At the AM05 level, NaLi₃Po₄Se₄S₄ (C222, orthorhombic) (remark: doubtful: it includes the strain energy of another functional's geometry) shows a mixing energy relative to NaPoSeS and LiPoSeS in the I-4m2 structure of 0.481 meV/atom.